At the BEEF-vdW on rev-vdW-DF2 geometries level, an ordered monolayer of the carboxylic acid C12H24O2 (R-COOH → RCOO* + ½ H2, R = undecyl) on clean Cu(100) (remark: not checked against measurements; a small difference, which magnifies errors) shows a reaction energy per added molecule (on going from 3.94 to 4.51 per nm², negative if favourable) of -2.7 eV and a reaction energy per added molecule (on going from 4.51 to 5.26 per nm², negative if favourable) of 0.0 eV.
According to r2SCAN, an In atom (bonded to 6 O; 3.99 Å from the defect) at an O vacancy holding two H (charge +2; as one H on metal and a hydroxyl; the missing O was bonded to 2 In and 2 Zn; nearest metals Zn at 1.8 Å, In at 2.1 Å, In at 2.4 Å, Zn at 3.0 Å and Ga at 3.4 Å) in amorphous In-Ga-Zn-O (In:Ga:Zn = 1:1:2) (remark: not checked against measurements; a learned potential made the glass; without the cell's charged background, about 0.2 eV higher per unit of positive charge; with the core hole its sign may differ) has an initial-state In 1s binding-energy shift (relative to its element's mean in the defect-free film) of -0.71 eV and an initial-state In 1s binding-energy shift (relative to the same atom without the defect) of -0.07 eV.
According to B2GP-PLYP-D3(BJ)//ωB97X-D3(BJ), the AsH3⁺ + In⁻ ion-pair channel in gas-phase electron–In(AsH3) collisions (remark: not checked against measurements; an atom's spin-orbit lowering may be too small) has a thermochemical threshold energy at 0 K of 9.53 eV.
According to transition-state theory with Eckart tunneling on ωB97M-V//ωB97X-D3(BJ) (ωB97X-V for some structures), gas-phase silyl group transfer between MoCl4 and SiH2Cl2 producing Mo(SiHCl2)Cl3 and HCl (remark: not checked against measurements) has a log10 of the reaction probability per collision (100 °C, high-pressure limit) of -25.3, a log10 of the reaction probability per collision (200 °C, high-pressure limit) of -21.0, a log10 of the reaction probability per collision (300 °C, high-pressure limit) of -18.1 and a log10 of the reaction probability per collision (400 °C, high-pressure limit) of -16.1.
According to HSE06 on r2SCAN geometries, an In atom (bonded to 5 O at 2.07 to 2.27 Å) in amorphous In-Ga-Zn-O (In:Ga:Zn = 3:1:1) (defect-free, quenched sample 2) (remark: such values missed their lab check, which had only other elements; a learned potential made the glass) has a quadrupole coupling C_Q of ¹¹⁵In of 315 MHz.
According to HSE06 on r2SCAN+rVV10 geometries, Al,Ga-codoped t-ZrO2 (P42/nmc) with 3.12% Al and 3.12% Ga on the cation sublattice and 1.56% of O sites vacant for charge compensation (stress-free, one quasi-random Zr30AlGaO63 cell) (remark: not checked against measurements) has a theoretical band gap (counting any defect levels) of 5.5 eV.
At the PBEsol on r2SCAN+rVV10 geometries level, a polar Pca2_1 Hf0.5Zr0.5O2(001) slab between the Ta faces of two TaN(111) electrodes shorted together (8 cation planes thick, ordered alloy, rock-salt TaN strained to fit the film, abrupt single-domain model, polarization counted from cubic fluorite) (remark: not checked against measurements; an electrode reconstructed) shows an out-of-plane electric field in the film (negative if it opposes the polarization) of 3.2 MV/cm.
According to r2SCAN, an In atom (bonded to 5 O; to 6 O without the defect; 3.45 Å from the defect) at an O vacancy holding one H (charge +1; as H on metal; the missing O was bonded to 1 In, 1 Ga and 1 Zn; nearest metals Zn at 1.8 Å, Ga at 2.0 Å, In at 2.7 Å, Zn at 3.3 Å and Zn at 3.4 Å) in amorphous In-Ga-Zn-O (In:Ga:Zn = 5:1:6) (remark: not checked against measurements; a learned potential made the glass; without the cell's charged background, about 0.2 eV higher per unit of positive charge; with the core hole its sign may differ) has an initial-state In 1s binding-energy shift (relative to its element's mean in the defect-free film) of 0.01 eV and an initial-state In 1s binding-energy shift (relative to the same atom without the defect) of -0.01 eV.
According to r2SCAN+rVV10, butanethiol adsorbed on Ge(100)-(2×1), with one H on each dimer atom (1.28 nm² cell) has a change in the cell's dipole moment on adsorption (positive if its positive end points outward) of 0.20 e Å, a zero-point correction to the adsorption energy of 0.02 eV and a harmonic entropy of adsorption (250 °C, 1 bar) of -161 J/(mol K).
According to r2SCAN+rVV10, a surface N atom (bonded to 2 Si, and to Hf of the adsorbate; 0.3 Å below the adsorbate-free surface's top heavy atom; one of 3 alike) beside intact adsorbed HfCl4 on bare β-Si3N4 (0001) surface (coverage 0.67 per nm²) (remark: the surface is metastable, as it has a lower form; partly dissociated, with a bond stretched by over 18%) has a shortest bond length N-Si of 1.69 Å, a longest bond length N-Si of 1.75 Å and a bond length N-Hf (to the adsorbate) of 2.21 Å.
According to harmonic transition-state theory on optB88-vdW//rev-vdW-DF2, the dissociation of adsorbed BN into adsorbed B and N on Si-terminated TaSi2(10-12) (remark: the same calculation in rev-vdW-DF2 missed its lab check on barriers) has a log10 of the forward rate constant in s⁻¹ (200 °C) of 3.8, a log10 of the forward rate constant in s⁻¹ (300 °C) of 5.4 and a log10 of the forward rate constant in s⁻¹ (400 °C) of 6.5.
According to r2SCAN, heavily tellurium-doped germanium (Fd-3m, 3.12% of sites substituted, 1.4×10²¹ cm⁻³) (periodic array of neutral dopants, at the undoped r2SCAN lattice) (remark: not checked against measurements; rough, as the carriers share unlike valleys) has a theoretical change in the band gap from the dopants' lattice strain alone of -0.097 eV.